## MgO (magnesium monoxide), B dopant on a Mg site paired with a Sc dopant on a Mg site, charge -1, spin 1/2, about Cs symmetry, nucleus: Mg with 6 O at 2.05 to 2.12 Å, 3.31 Å from the atom with the most spin
HSE results
remark: the isotropic part lacks core polarization
smallest-magnitude principal value of the ²⁵Mg hyperfine tensor: -3.50 MHz
intermediate-magnitude principal value of the ²⁵Mg hyperfine tensor: -3.51 MHz
largest-magnitude ²⁵Mg A-tensor eigenvalue: -4.37 MHz